Rh5Sn3 [No. 65], -3.6% equibiaxial strain in (001)
functional: DFT-LDA
average DOS within approximately ±0.2 eV of the Fermi level: 0.643 states/eV per atom

Mg5PdIn2 [No. 139], -0.5% equibiaxial strain in (001)
functional: HSE
remark: doubtful
average DOS within approximately ±0.2 eV of the Fermi level: 0.363 states/eV per atom

blue gold (AuIn2), ε = +1.5% along [111], all other strain components zero
functional: r²SCAN
average DOS within approximately ±0.2 eV of the Fermi level: 0.337 states/eV per atom
average v_F: 12.03 10⁵ m/s
strain energy: 1.128 meV atom⁻¹
tension-positive uniaxial stress: 1.213 GPa

YGaPbSi [P4/mmm]
functional: GGA-PBEsol
average DOS within approximately ±0.2 eV of the Fermi level: 0.484 states/eV per atom
G_VRH: 28.47 GPa
polycrystalline Young's modulus (Hill): 74.72 GPa
elastic tensor component C11: 105.1 GPa
elastic tensor component C12: 60.56 GPa
elastic tensor component C13: 43.54 GPa

Pt5Ag3 [Amm2]
functional: r²SCAN
average DOS within approximately ±0.2 eV of the Fermi level: 0.755 states/eV per atom

Ni2PtAl3 [No. 65], same cell size and shape as Ru2PtAl3
functional: HISS
average DOS within approximately ±0.2 eV of the Fermi level: 0.285 states/eV per atom

Cu3Bi [No. 139]
functional: r²SCAN
average DOS within approximately ±0.2 eV of the Fermi level: 0.326 states/eV per atom
average v_F: 9.025 10⁵ m/s

Hf4AuCuC2 [No. 187]
functional: TPSS
average DOS within approximately ±0.2 eV of the Fermi level: 0.712 states/eV per atom

CdGa3 [Cmmm]
functional: WC+SOC
average DOS within approximately ±0.2 eV of the Fermi level: 0.366 states/eV per atom

TiNbPt3Al3 [No. 25]
functional: HSE
average DOS within approximately ±0.2 eV of the Fermi level: 0.357 states/eV per atom

V5TaSiC3 [No. 156]
functional: GGA-PBEsol
average DOS within approximately ±0.2 eV of the Fermi level: 0.728 states/eV per atom
spin polarisation of the electronic states near the Fermi level: -7.08 %
maximum site-projected spin moment: 0.332 μB

Cu4ZnPb [No. 2], same cell size and shape as Cu4ZnGe
functional: r²SCAN
average DOS within approximately ±0.2 eV of the Fermi level: 0.239 states/eV per atom

La3Cu2Zn4 [No. 12], applied [100]–[010] shear of +1.2%
functional: HSE
average DOS within approximately ±0.2 eV of the Fermi level: 0.672 states/eV per atom
strain energy: 0.160 meV atom⁻¹
shear stress τ: 0.207 GPa

RuRhPtAl [No. 216]
functional: SOGGA
average DOS within approximately ±0.2 eV of the Fermi level: 1.412 states/eV per atom
average v_F: 2.163 10⁵ m/s

Al3GeN [No. 221], at 12 GPa
functional: GGA-PBEsol
average DOS within approximately ±0.2 eV of the Fermi level: 0.225 states/eV per atom

VNi7 [No. 225], +2% equibiaxial strain in (001)
functional: SCAN+rVV10
average DOS within approximately ±0.2 eV of the Fermi level: 0.868 states/eV per atom
spin polarisation of the electronic states near the Fermi level: -75.13 %
maximum site-projected spin moment: 0.975 μB

La2CuSn6 [No. 38], +1% equibiaxial strain in (001)
functional: r²SCAN
average DOS within approximately ±0.2 eV of the Fermi level: 0.267 states/eV per atom
strain energy: 1.930 meV atom⁻¹
average in-plane stress (σ_xx + σ_yy)/2 (tensile > 0): 1.207 GPa

Hf5Rh [C2/m]
functional: optPBE-vdW
average DOS within approximately ±0.2 eV of the Fermi level: 1.052 states/eV per atom

Hf4TiN4 [I4/m]
functional: MS2
average DOS within approximately ±0.2 eV of the Fermi level: 0.442 states/eV per atom

TaCu5 [No. 189]
functional: BEEF-vdW
average DOS within approximately ±0.2 eV of the Fermi level: 0.463 states/eV per atom

Ta5Cr4 [No. 139]
functional: GGA-PBEsol
average DOS within approximately ±0.2 eV of the Fermi level: 0.856 states/eV per atom

Sr2AuAl [No. 160], same cell size and shape as Sr2RhAl
functional: r2SCAN+rVV10
average DOS within approximately ±0.2 eV of the Fermi level: 0.952 states/eV per atom
average v_F: 3.649 10⁵ m/s

TiRu2Al5 [No. 10], same cell size and shape as TiNi2Al5
functional: DFT-LDA
average DOS within approximately ±0.2 eV of the Fermi level: 0.703 states/eV per atom

MnPd [No. 123], +3% biaxial strain in (001), no Poisson relaxation
functional: GGA-PBEsol
remark: not the ground state
average DOS within approximately ±0.2 eV of the Fermi level: 0.462 states/eV per atom
average v_F: 5.806 10⁵ m/s
spin polarisation of the electronic states near the Fermi level: -39.88 %
maximum site-projected spin moment: 4.047 μB
strain energy: 21.41 meV atom⁻¹
average in-plane stress (σ_xx + σ_yy)/2 (tensile > 0): 7.561 GPa
measured: unstrained MnPd (CuAuI type, P4/mmm): ordered moment = 4.4 μB (for Mn, 298 K, neutron diffraction)